{"compound": "gallium mononitride (GaN)", "system": "native Ga interstitial, charge +2, spin 1/2, about C3v symmetry, nucleus: Ga with 3 N at 1.94 to 1.95 Å and 6 Ga at 2.43 to 2.51 Å, part of the defect and with the most spin", "method": "PBEsol on HSE06 geometries", "quadrupole coupling eQVzz/h of ⁶⁹Ga [MHz]": 1.70, "net spin on the atom (in its Voronoi cell) [electrons]": 0.287}